Computed values

W6MoReSi16 (Pmma) was studied in r2SCAN, where its bulk modulus equals 233 GPa.